{"compound": "ScFeSi", "space_group": "Pnma, orthorhombic", "method": "r2SCAN meta-GGA", "density [g/cm³]": 4.64, "energy above competing phases [meV/atom]": -5, "cohesive energy [eV/atom]": 5.06, "states at Fermi level [per eV per atom]": 0.41}
{"compound": "YSi2 (yttrium disilicide)", "space_group": "Cmmm, orthorhombic", "method": "r²SCAN, for the best-conducting or the mean polarisation", "remark": "above a zero of ε1 at 1.08 eV that is too damped to count", "energy of the lowest plasmon for the best-conducting or the mean polarisation [eV]": 16.25}
{"compound": "Ag4SbSe5", "space_group": "I4/m", "system": "(001) surface", "method": "r2SCAN meta-GGA", "surface energy [J/m2]": 0.29}
{"compound": "BaMg2F6", "space_group": "P4/mmm", "method": "r2SCAN meta-GGA", "lattice thermal conductivity along a at 300 K by the Boltzmann equation in r2SCAN [W/(m K)]": 4.52, "lattice thermal conductivity along b at 300 K by the Boltzmann equation in r2SCAN [W/(m K)]": 4.52, "lattice thermal conductivity along c at 300 K by the Boltzmann equation in r2SCAN [W/(m K)]": 2.23, "free path beyond which half of the heat is carried at 300 K by the Boltzmann equation in r2SCAN [nm]": 20.2, "mean lattice thermal conductivity with one isotope of each element at 300 K by the Boltzmann equation in r2SCAN [W/(m K)]": 3.77, "share of the heat-carrying phonons' scattering that is by four-phonon collisions at 300 K by the Boltzmann equation in r2SCAN [%]": 17.6}
{"compound": "Cd4TeSeS2", "space_group": "I-42m, tetragonal", "method": "G0W0 with spin-orbit coupling", "computed band gap [eV]": 1.68}
{"compound": "Au4Cd10As", "space_group": "R3m, rhombohedral", "system": "(01-18) slab", "method": "r2SCAN meta-GGA", "remark": "perhaps lowered by a distortion", "surface energy [J/m2]": 0.51}
{"compound": "LaIrGa6", "space_group": "P4/mmm, tetragonal", "method": "r2SCAN meta-GGA", "formation energy [eV/atom]": -0.58}
{"compound": "Sr2GdBiO6", "space_group": "P21/c, monoclinic", "system": "(001) slab", "method": "r2SCAN meta-GGA", "surface energy [J/m2]": 1.09}
{"compound": "Mg3Zn2Ga3", "space_group": "Cmcm, orthorhombic", "system": "(001) slab", "method": "r2SCAN meta-GGA", "surface energy [J/m2]": 0.78}
{"compound": "LiMgAlF6", "space_group": "P321, trigonal", "method": "an optimally tuned hybrid", "computed band gap [eV]": 14.33}
{"compound": "GdMoO4Cl", "space_group": "C2/m, monoclinic", "method": "r²SCAN+U", "remark": "without scattering by spins", "lattice thermal conductivity along a at 300 K by the Boltzmann equation in r2SCAN+U [W/(m K)]": 1.87, "lattice thermal conductivity along b at 300 K by the Boltzmann equation in r2SCAN+U [W/(m K)]": 1.72, "lattice thermal conductivity along c at 300 K by the Boltzmann equation in r2SCAN+U [W/(m K)]": 2.07, "lattice thermal conductivity in its best direction at 300 K by the Boltzmann equation in r2SCAN+U [W/(m K)]": 2.25, "mean lattice thermal conductivity with one isotope of each element at 300 K by the Boltzmann equation in r2SCAN+U [W/(m K)]": 1.93}
{"compound": "ZrFe3Si2", "space_group": "C2/m, monoclinic", "method": "r2SCAN meta-GGA", "largest atomic moment [μB]": 2.57, "magnetisation [T]": 0.00, "size of the spin polarisation at Fermi level [%]": 0.00, "lead of parallel spins over the best other order [meV per magnetic atom]": -47}
{"compound": "LiZrS2", "space_group": "R-3m", "method": "r²SCAN+rVV10", "plasma frequency along a [eV]": 5.16, "plasma frequency along b [eV]": 5.16, "plasma frequency along c [eV]": 1.79, "highest plasma frequency of any direction [eV]": 5.16}
{"compound": "Mn3Co", "space_group": "Cmcm, orthorhombic", "system": "(131) slab", "method": "r2SCAN meta-GGA", "work function [eV]": 3.85}
{"compound": "NdAg3Te3", "space_group": "R-3, rhombohedral", "system": "(0001) slab", "method": "r2SCAN meta-GGA", "surface energy [J/m2]": 0.35}
{"compound": "BaCo2(AsO4)2 (BCAO)", "space_group": "R-3, rhombohedral", "method": "r²SCAN+U", "computed least direct gap [eV]": 3.37}
{"compound": "ThSn2", "space_group": "Cmcm, orthorhombic", "method": "r²SCAN+rVV10, from the optical spectrum", "plasma energy of the free electrons [eV]": 3.11}
{"compound": "Cu3InO6", "space_group": "Cmmm, orthorhombic", "method": "r2SCAN meta-GGA", "largest atomic moment [μB]": 0.92, "magnetisation [T]": 0.00, "lead of parallel spins over the best other order [meV per magnetic atom]": -49}
{"compound": "NaZnSb2", "space_group": "Pmmn, orthorhombic", "method": "r²SCAN+rVV10", "net magnetic moment [μB/atom]": 0.00}
{"compound": "Ca2Au3Ga2", "space_group": "Cmcm, orthorhombic", "system": "(010) slab", "method": "DFT (PBEsol)", "work function [eV]": 4.31}
{"compound": "Sr2Cu2ZnO2S2", "space_group": "I4/mmm, tetragonal", "method": "r²SCAN+rVV10", "density [g/cm³]": 5.52, "energy above competing phases [meV/atom]": 60, "cohesive energy [eV/atom]": 4.53}
{"compound": "Fe2AlO2(BO3)", "space_group": "Pbam", "method": "HSE06 hybrid DFT", "free path beyond which half of the heat is carried at 300 K by the Boltzmann equation in HSE06 [nm]": 16.2, "share of the heat-carrying phonons' scattering that is by four-phonon collisions at 300 K by the Boltzmann equation in HSE06 [%]": 5.3}
{"compound": "Sr3Au4Sn4", "space_group": "Immm, orthorhombic", "method": "r2SCAN meta-GGA", "formation energy [eV/atom]": -0.63}
{"compound": "Zn3In2Te6", "space_group": "C2, monoclinic", "method": "DD-RSH-CAM with spin-orbit coupling", "computed band gap [eV]": 1.56}